Computed values

Ge(100)(2×1) with two Br atoms per dimer (one on each Ge), etch step (*Ge)GeBr3 + HBr(g) → *GeH + GeBr4(g) (HBr breaking the last Ge-Ge back bond; once the site has reacted with 2 Br2), A<sub>cell</sub> = 1.28 nm²; r2SCAN+rVV10 (remark: includes the strain of a crowded layer; other bonds change too; the saddle covers only a later part of the step); zero-point correction to the activation barrier (from the start of the path) -0.06 eV; zero-point correction to the transition-state energy (relative to the separated reactants) -0.04 eV
bare 4H-SiC(11-20), etch step CF3I(g) → CF2 (near the surface, with no covalent bond to it) + F (on 1 Si) + I (on 1 C and 1 Si) (CF3I breaking its C-I bond), 1.07 nm² cell; r2SCAN+rVV10; zero-point correction to the activation barrier (from the adsorbed state) -0.04 eV; zero-point correction to the transition-state energy (relative to the separated reactants) -0.03 eV; zero-point correction to the adsorption energy before reaction 0.01 eV; zero-point correction to the reaction energy (from the separated reactants to the product) -0.07 eV
amorphous SiO2 with 4.1 F per nm², etch step (*O)SiF3 + CH3F(g) → *OCH3 + SiF4(g) (CH3F breaking the last Si-O back bond; once the site has reacted with 2 HF), at the Si that starts bonded to F at 1.56, F at 1.57, F at 1.57 and O at 1.60 Å, whose 1.60 Å bond breaks, 1.45 nm² cell; r2SCAN+rVV10 (remark: one patch of a glass that a learned potential made; one site of one small amorphous model; the surface is metastable, as it has a lower form); zero-point correction to the activation barrier (from the adsorbed state) -0.03 eV; zero-point correction to the transition-state energy (relative to the separated reactants) 0.00 eV; zero-point correction to the adsorption energy before reaction 0.03 eV; zero-point correction to the reaction energy (from the separated reactants to the separated products) 0.02 eV
α-Al<sub>2</sub>O<sub>3</sub>(1-102) hydroxylated to 4.1 terminal OH and 4.1 bridging OH per nm², etch step *Al + *OH + HF(g) + NH3(g) → *Al-F + H2O(g) + NH3(g) (HF turning OH into H2O, with NH3 as the proton's relay), A<sub>cell</sub> = 1.22 nm²; r2SCAN+rVV10 (remark: the saddle covers only a later part of the step); zero-point correction to the activation barrier (from the start of the path) -0.05 eV; zero-point correction to the transition-state energy (relative to the separated reactants) 0.21 eV